monoclinic BiSbSeTe2 in C2/m, C2/m configuration, 67% heteroatomic pairs
functional: PET-OMat-S+D3(BJ) (machine-learned potential)
ΔE relative to the C2/m ordered structure (56% unlike pairs): 0.923 meV per atom